Calculated properties

When HfO8SiZr2 (space group I-4) is calculated with AM05 (remark: doubtful: it includes the strain energy of another functional's geometry), the mixing energy relative to ZrHfO4 and ZrSiO4 in the I41/a structure is -4.114 meV/atom.